{"formula": "4H-SiC", "sg": "P63mc", "case": "F on C's site next to P on Si's site", "xc": "HSE06", "transition level above valence band (+3/+2) [eV]": 0.29, "transition level below conduction band (+3/+2) [eV]": 2.85, "transition level above valence band (+2/+1) [eV]": 1.99, "transition level below conduction band (+2/+1) [eV]": 1.15, "transition level above valence band (+1/0) [eV]": 2.42, "transition level below conduction band (+1/0) [eV]": 0.72}